Computed values

HSE06 (relaxed in HSE06) gives amorphous indium tin zinc oxide (In:Sn:Zn = 3:1:2 in atomic ratio) with interstitial hydrogen (145-atom model no. 3, E_F = E_CBM, chemical potential from ½H2) (remark: a learned potential made the glass; the activation energy is too high, to judge by measurements on In-Ga-Zn oxides) an E_f + E_m (lowest formation energy, long-range migration barrier), q = +1 of -0.13 eV.
PBEsol predicts that the band of the antisymmetric Hf-O stretch of OH bonded to Hf (mixed with the motion of the slab's own bonds; one mode per cell) at the reacting site before the step O-H* + O-Hf(OH)3* → (O)2Hf(OH)2* + H2O (earlier: HfCl4 binds at O-H and loses Cl as HCl, then H2O replaces the grafted group's Cl with OH, releasing HCl (three times)) on a-SiO2 terminated by OH at an areal density of 4.1 nm⁻² (slab model with a cell area of 1.5 nm²) (remark: one small patch, and a learned potential made the glass) has a ⟨d⟩ of the stretching bonds of 1.927 Å.
r2SCAN+rVV10 gives layered hexagonal (held flat) AlN with Hf on 2.08% of the cation sites and C on 2.08% of the anion sites (stress-free, one quasi-random Al47HfCN47 cell) (remark: not checked against measurements) an energy relative to the wurtzite phase of 208.5 meV per formula unit.
RPBE on r2SCAN geometries gives vacancy-mediated migration of sodium in rhodium monosilicide (RhSi) (space group #62) (substitutional on the Si site, paired with a Si vacancy, b < a < c setting) (remark: the same calculation in r2SCAN missed its lab check) an activation energy for diffusion with a frozen-in vacancy concentration of 0.61 eV.
PBEsol gives cadmium(II) selenide (CdSe) (space group #216) (tensile loading in the [111] direction, uniaxial stress state) (remark: the same calculation in r2SCAN missed its lab check) an ideal strength in tension (first peak of the true stress vs. strain curve) of 8.96 GPa.
ωB97M-V//r2SCAN+rVV10 gives the reaction Zr(SCH3)3* + F* → Zr vacancy + ZrF(SCH3)3(g) at a top Zr atom (originally bonded to 6 F; already out on the surface, 6.4 Å from its lattice site) on ZrO2(-111) (monoclinic, fluorinated surface, 18.0 F/nm²) (1.33 nm² cell of a rebuilt version of the surface) (remark: not checked against measurements; a state may be metastable; includes a rearrangement of the surface; the surface has many rebuilt forms, and lower ones may exist; the surface is metastable, as it has a lower form) an E_des of the etch product of 3.71 eV.
HSE06 (partly with r2SCAN force constants) + T-matrix and Boltzmann transport gives interstitial C in wurtzite ZnO (space group P63mc) (charge +1, 1 unpaired electron, no free-carrier scattering, 1e20 defects/cm³) (remark: the same calculation in r2SCAN missed its lab check on dopants that give free carriers; the defect's scattering is probably a little low; leaves out scattering by the defect's spin or reorientation; from a small supercell, whose images affect the defect strongly; the longest shear waves are probably too slow; rough, as an atom is too loosely held to be harmonic) a mode-averaged phonon-defect scattering rate at 0.5 THz with only the interatomic force constants (IFCs) perturbed of 0.070 ns⁻¹ and a mode-averaged phonon-defect scattering rate at 1 THz with only the interatomic force constants (IFCs) perturbed of 0.78 ns⁻¹.
DD-PBE0 on HSE06 geometries predicts that a lithium dopant on an aluminum site neighboring a lithium dopant on an aluminum site in aluminium nitride (AlN) (charge -1, spin 1/2, about C1 symmetry, nucleus: Li with 4 N at 1.88 to 2.03 Å, part of the defect, 1.95 Å from the atom with the most spin) (remark: the ground state is unsure) has a ⁷Li isotropic hyperfine coupling constant of -4.95 MHz, a dipolar HFCC A_dip of ⁷Li (A∥ = A_iso + 2A_dip) of -2.44 MHz, a C_Q(⁷Li) of 0.39 MHz and a net unpaired spin inside the atomic Voronoi polyhedron of 0.045 electrons.
HSE06 ΔSCF on r2SCAN+rVV10 geometries gives a surface Ge atom (bonded to 3 Ge, and to In of the adsorbate; 0.1 Å above the adsorbate-free surface's top heavy atom) beside the adsorbed product of the step Ge-H* + InMe3 → Ge-InMe2* + CH4 on dimerized Ge(100) (2×1) with a monolayer of H, one on each dimer atom (surface coverage 0.78 nm⁻²) (remark: its lab check passed, but had no case like this; a 3p hole stands in for the 3d one; the product may have lower forms) a Ge 3d5/2 BE (vs. E_vac of the adsorbate-free surface, one-point calibration to experiment) of 33.51 eV and a ΔBE(Ge 3d5/2) vs. the substrate peak of -0.19 eV.
PBEsol ΔSCF on r2SCAN geometries predicts that a Hf atom (bonded to 6 O at 2.04 to 2.23 Å; 2.1 Å from the defect's centre; 3.2 Å into the monoclinic HfO2(010) from the electrode's outer plane) at an O vacancy (4.4 Å into the monoclinic HfO2(010) from the electrode's outer plane) in a stack of monoclinic HfO2(010) sandwiched between Mo(110) electrodes with 5.6 additional O atoms/nm² (remark: atoms' shifts narrowly missed their lab check; one small model of the interface; the shift's zero is unsure by a few tenths of an eV; the frozen core made Hf's shifts 21% too large in test molecules) has a Hf 4f CLS vs. the average BE 3–5.5 Å from the metal in defect-free m-HfO2(010) of -0.91 eV, an initial-state part of the Hf 4f XPS chemical shift, measured from the mean line position 3–5.5 Å away from the metal in (010)-oriented monoclinic HfO2 with the defect absent of -0.70 eV and a Hf 4f ΔBE, final-state part (ref. mean line 3–5.5 Å from the metal in defect-free m-HfO2(010)) of -0.21 eV.
HSE06 on r2SCAN geometries gives an In atom (bonded to 6 O at 2.08 to 2.41 Å) in amorphous In-Zn mixed oxide with a molar In-to-Zn ratio of 5:1 (pristine structure from quench run 4) (remark: such values missed their lab check, which had only other elements; a learned potential made the glass; the sign means little, as η is near 1) a C_Q (e²qQ/h) of ¹¹⁵In of 228 MHz.
G0W0@ωB97X-D3(BJ)//ωB97X-D3(BJ) predicts that gaseous NbBr5 (name: niobium pentabromide) (remark: not checked against measurements) has an electron binding energy of occupied level 1, numbered downward from the highest with degenerate levels taken together of 10.1 eV, an electron binding energy of occupied level 2, numbered downward from the highest with degenerate levels taken together of 10.5 eV, an electron binding energy of occupied level 3, numbered downward from the highest with degenerate levels taken together of 11.1 eV, an electron binding energy of occupied level 4, numbered downward from the highest with degenerate levels taken together of 12.0 eV, an electron binding energy of occupied level 5, numbered downward from the highest with degenerate levels taken together of 12.8 eV and an electron binding energy of occupied level 6, numbered downward from the highest with degenerate levels taken together of 13.0 eV.
RPBE//r2SCAN+rVV10 predicts that the etch step *Cu + *OH + HCl(g) → *Cu-Cl + H2O(g) (HCl turning OH into H2O; once the site has reacted with 1 HCl) on uncovered Cu2O (111) crystal face (lateral cell size: 1.24 nm²) (remark: not checked against measurements; other bonds change too; the surface is metastable, as it has a lower form) has a reactant adsorption energy (negative if bound) of 0.01 eV, a ΣE(isolated products) − ΣE(isolated reactants) of -0.99 eV, an energy of the separated products relative to the separated reactants for the best site found of -0.98 eV, a reaction energy from separated reactants to adsorbed products of -0.84 eV and an energy required to desorb the volatile reaction product of -0.15 eV.
r2SCAN gives an O atom (bonded to 2 Ga and 1 Zn; 2.45 Å from the defect) at an O vacancy holding one H (charge +1; as H on metal; the missing O was bonded to 2 Ga and 1 Zn; nearest metals Ga at 1.7 Å, Zn at 2.0 Å, Ga at 2.5 Å, Ga at 2.8 Å and Ga at 3.2 Å) in amorphous Ga-Zn mixed oxide with a molar Ga-to-Zn ratio of 5:1 (remark: not checked against measurements; a learned potential made the glass; without the cell's charged background, about 0.2 eV higher per unit of positive charge; with the core hole its sign may differ) an initial-state O 1s core-level binding energy shift relative to the O average in the defect-free film of 0.08 eV and a change in the atom's initial-state O 1s binding energy on introducing the defect of 0.37 eV.
HSE06 at r2SCAN's lattice gives S on Si's site next to Se on Si's site in diamond cubic Si (space group Fd-3m) (charge +2, C3v symmetry) a mean S–Si distance over 3 neighbors of the defect S atom in a 64-site cell with one k-point of 2.280 Å.
TASK gives a regular Si-Si bond with added H and F near the interface of SiO2 on Si(001) (model 3) (1.6 Å deep in Si, measured from interface 1) (remark: one site in one model; one charge is only metastable; the passivant doesn't stay bonded at the defect; the defect moves or rebonds away from this site; its depth differs with its charge; the same calculation in HSE06 missed its lab check) a +2/+1 trap level above the silicon valence band edge of -1.30 eV.